Calculated properties

Rh substituting for Ga in GaN (charge +1, spin 1/2, about C1 symmetry, nucleus: Rh with 4 N at 1.95 to 2.00 Å, part of the defect and with the most spin) was studied in r²SCAN on HSE06 geometries (remark: transition-metal guests' couplings missed their lab check; the orbital term is left out, and may be large), where its isotropic ¹⁰³Rh hyperfine coupling a equals 42.2 MHz and its axial ¹⁰³Rh hyperfine coupling b (A∥ = a + 2b) equals 18.4 MHz.
Within r²SCAN on HSE06 geometries, Rh substituting for Si in beta-SiC (3C polytype, charge -1, spin 1, about Cs symmetry, nucleus: Rh with 4 C at 2.02 Å, part of the defect and with the most spin) (remark: transition-metal guests' couplings missed their lab check; the ground state is unsure; the orbital term is left out, and may be large) is found to have an isotropic ¹⁰³Rh hyperfine coupling a of 13.4 MHz and an axial ¹⁰³Rh hyperfine coupling b (A∥ = a + 2b) of 2.12 MHz.